With PET-OMat-S (machine-learned potential), we obtain for VMnGa (I4mm, No. 107) (remark: without LO-TO splitting) a highest zone-center phonon of 312 cm-1.